First-principles data

crystal; symmetry; case; functional; remark; result
a-InGaZnO4 at a low density of 5.53 g/cm³; -; "O atom (neighbours Zn at 1.88 Å (which has 3 O), Zn at 1.93 Å (4 O), In at 2.01 Å (4 O); 3.39 Å from the defect) at an O vacancy (charge +2; the missing O was bonded to 2 In and 1 Zn; nearest metals Zn at 2.8 Å, In at 2.9 Å, Zn at 3.2 Å, In at 3.3 Å and Ga at 3.6 Å)"; r²SCAN ΔSCF; "not checked against measurements; a learned potential made the glass; without the cell's charged background, about 0.2 eV higher per unit of positive charge"; ΔEB(O 1s) with respect to the pristine-film O average -0.07 eV
alpha-quartz SiO2; P3221; S on O's site next to interstitial O, charge -2, atom: O with 2 Si at 1.59 to 1.74 Å, part of the defect; HSE06 ΔSCF on r²SCAN geometries; such values missed their lab check; binding-energy shift of the O 1s photoemission peak from its position in the defect-free material -3.31 eV